Calculated properties

At the r²SCAN+rVV10 level, the band of the free O-H stretch of hydrogen-bonded OH2 bonded to Y (one mode per cell) at the reacting site before the step Y-O-H* + HfCl4 → Y-O-HfCl3* + HCl (earlier: YCp3 binds at O-H and loses Cp as CpH, then H2O replaces the grafted group's Cp with OH, releasing CpH (twice)) on hydroxylated (101) face of α-cristobalite SiO2 with 4.9 OH nm⁻² present as single silanols (1.6 nm² cell) (remark: one OH had gained or lost an atom beforehand, which the equation doesn't show) shows a ⟨d⟩ of the stretching bonds of 0.963 Å.